DFT results

| Crystal | Symmetry | Functional | Remark | Mixing enthalpy with respect to Fm-3m TaC and Fm-3m HfC [meV per atom] |
|---|---|---|---|---|
| cubic HfTa3C4 | Pm-3m | TPSS | doubtful: it includes the strain energy of another functional's geometry | -22.17 |